First-principles data

According to rev-vdW-DF2, Al(Me-amd)(CH3) adsorbed on Al-terminated Ni2Al3(10-11) (Me-amd: N,N'-dimethylacetamidinate) has a shortest Al-Al bond length at the adsorbate/surface interface of 2.56 Å, a nearest surface Al distance from adsorbate N of 1.99 Å, a nearest surface Al distance from adsorbate C of 2.05 Å, a max. Al-C bond length (adsorbate) of 2.51 Å, a d(Al–N) in the adsorbate of 1.97 Å and a max. C-N bond length (adsorbate) of 1.55 Å. At the rev-vdW-DF2 level, AlI at Al-terminated ZrAl₃(110) (D0₂₃ phase) shows a shortest Al-Al bond length at the adsorbate/surface interface of 2.54 Å and a d(Al–I) in the adsorbate of 2.55 Å. According to rev-vdW-DF2, AlH3(N(CH3)3) adsorbed on Al-terminated RuAl(100) precovered with 5.6 Cl per nm² (in-plane cell area 1.07 nm²) (remark: the search may have missed a lower arrangement of the layer) has a shortest Al-Al bond length at the adsorbate/surface interface of 2.75 Å, a nearest surface Ru distance from adsorbate Al of 3.16 Å, a nearest surface Al distance from adsorbate H of 1.70 Å, a d(Al–N) in the adsorbate of 2.08 Å, a d(C–N) in the adsorbate of 1.49 Å and a max. Al-H bond length (adsorbate) of 1.75 Å.